First-principles data

Q: What does HISS give for the (101) surface of La5Ga4Al (P4/mmm) (14.6 Å film)?
A: The calculated band-gap energy is 0.0 eV.

Task: estimate the PBEsol result for hexagonal ScV2B6(10-10) (P6/mmm, No. 191) (d_slab = 18.1 Å).
Answer: calculated band-gap energy 0.0 eV